{"compound": "NiAl2O4", "space_group": "I41/amd, tetragonal", "method": "MS-B86bl", "density of states within about 0.4 eV of the Fermi energy [states/eV per atom]": 0.427, "spin polarization near the Fermi level [%]": -100, "largest local magnetic moment (spin contribution) [μB]": 1.650}
{"compound": "LaCuO3", "space_group": "R-3c, rhombohedral", "system": "lutetium substituting for lanthanum (LuLa), on 1 of 8 sublattice sites", "method": "DFT-PBEsol", "density of states within about 0.4 eV of the Fermi energy [states/eV per atom]": 0.277}
{"compound": "TiNbRu2", "space_group": "P4/mmm", "method": "r2SCAN+SOC", "density of states within about 0.4 eV of the Fermi energy [states/eV per atom]": 0.754}
{"compound": "V12Ge3As", "space_group": "Fm-3, cubic", "method": "PET-OMat-S (machine-learned potential)", "VRH shear modulus G [GPa]": 59.05, "VRH-averaged elastic modulus E [GPa]": 157.7, "maximum zone-centre phonon frequency ω_max of the modelled cell [cm-1]": 257.6, "mixing enthalpy with respect to Pm-3n V3Ge and Pm-3n V3As [meV atom⁻¹]": -4.462, "ν_VRH": 0.336, "longitudinal sound speed in the polycrystalline material [km/s]": 5.852}
{"compound": "MnFe7 (1 0 0)", "space_group": "Cmmm, orthorhombic", "system": "4.2 Å slab", "method": "DFT (r2SCAN)", "computed band-gap energy [eV]": 0.0}
{"compound": "In5AlAs6", "space_group": "P-1, triclinic", "system": "neutral antisite arsenic on the aluminum sublattice (AsAl), relative to the pure elements, supercell of 48 atoms", "method": "hybrid DFT (HSE06)", "remark": "doubtful: it includes the strain energy of another functional's geometry", "formation energy [eV]": 0.9}
{"compound": "Ti9VSi6", "space_group": "P312, trigonal", "system": "neutral native titanium interstitial (Ti_i), 32 atoms/cell", "method": "DFT-PBEsol", "density of states within about 0.4 eV of the Fermi energy [states/eV per atom]": 0.714}
{"compound": "Hf4AuZnN2 (11-20)", "space_group": "P-6m2, hexagonal", "system": "4.8 Å slab", "method": "DFT (r2SCAN)", "surface energy [J/m^2]": 1.9}
{"compound": "CN5H4Cl", "space_group": "Cc", "system": "Te substituting for Cl, 1 in 4", "method": "DSH", "remark": "doubtful", "computed width of the largest electronic gap close to E_F [eV]": 3.253}
{"compound": "Ba2IrO4", "space_group": "I4/mmm, tetragonal", "system": "bromine substituting for oxygen (BrO) (next to 1 Ir), on 1 of 20 sublattice sites", "method": "DFT (r2SCAN)", "density of states within about 0.4 eV of the Fermi energy [states/eV per atom]": 0.433}
{"compound": "CaGa2SiN4", "space_group": "I-42m, tetragonal", "method": "PET-OMat-S (machine-learned potential)", "B_0 [GPa]": 141}
{"compound": "TaWS3Se", "space_group": "Cm, monoclinic", "method": "r2SCAN+D3(BJ)-ATM", "density of states within about 0.4 eV of the Fermi energy [states/eV per atom]": 0.447}
{"compound": "MgYPd (10-10)", "space_group": "P-62m, hexagonal", "system": "6.4 Å slab", "method": "PET-MAD-S 1.6 (machine-learned potential)", "surface energy [J/m^2]": 1.3}
{"compound": "Hf6VAs2", "space_group": "P-62m, hexagonal", "method": "PBEsol+DMFT", "largest screened d-shell local moment in the paramagnetic phase [μB]": 0.244, "max. instantaneous d moment [μB]": 1.878, "quasi-particle mass in units of the bare band mass": 1.061}
{"compound": "LiGeSe2", "space_group": "P-1, triclinic", "system": "aluminum substituting for germanium (AlGe) (site 3 of 3), on 1 of 6 sublattice sites", "method": "DFT-PBEsol", "unit-cell edge length a [angstrom]": 6.662, "cell parameter along the b axis [angstrom]": 8.641, "cell parameter along the c axis [angstrom]": 10.60, "mean distance between the dopant and its 4 nearest neighbours [angstrom]": 2.409, "lattice volume change on a per-atom basis [%]": -0.078}
{"compound": "Ti3InS6", "space_group": "R-3, rhombohedral", "system": "neutral vacancy on the titanium sublattice (VTi) (site 1 of 2), relative to the pure elements, supercell of 40 atoms", "method": "DFT (r2SCAN)", "formation energy [eV]": 5.1}
{"compound": "Sr3Ir4Sn4", "space_group": "I-42m, tetragonal", "system": "neutral antisite iridium on the tin sublattice (IrSn), relative to the pure elements, supercell of 33 atoms", "method": "DFT-PBEsol", "formation energy [eV]": 1.6}
{"compound": "H2MnOCl2", "space_group": "Pnma, orthorhombic", "method": "HSE12", "magnetization M [μB/atom]": 0.8}
{"compound": "CuIn", "space_group": "C2/m, monoclinic", "system": "lead substituting for indium (PbIn) (next to 6 Cu and 6 In), on 1 of 15 sublattice sites", "method": "r2SCAN+SOC", "remark": "doubtful: it includes the strain energy of another functional's geometry", "ΔE_sub [eV]": 1.0}
{"compound": "Nb4CuGaC2", "space_group": "P-6m2, hexagonal", "method": "HSE12s", "density of states within about 0.2 eV of the Fermi energy [states/eV per atom]": 0.340}
{"compound": "CoAlGe (1 0 0)", "space_group": "P4/nmm, tetragonal", "system": "7.8 Å slab", "method": "SOGGA", "remark": "doubtful: the differences between the cells may be largely numerical noise or rounding", "vacuum work function [eV]": 4.7}
{"compound": "K2NbCl6", "space_group": "P4/mnc, tetragonal", "system": "neutral vacancy on the niobium sublattice (VNb), 36 atoms/cell", "method": "HISS", "density of states within about 0.4 eV of the Fermi energy [states/eV per atom]": 0.359}
{"compound": "Mg2AuGaSe4", "space_group": "I-42m, tetragonal", "method": "DFT (LDA)", "m_e* [m_e]": 0.08}
{"compound": "TiIrAl3", "space_group": "Pm-3m, cubic", "system": "neutral antisite iridium on the titanium sublattice (IrTi), 30 atoms/cell", "method": "DFT (r2SCAN)", "density of states within about 0.4 eV of the Fermi energy [states/eV per atom]": 0.481, "spin polarization near the Fermi level [%]": 26.22, "total spin moment per cell [μB]": 6.441, "largest local magnetic moment (spin contribution) [μB]": 0.905}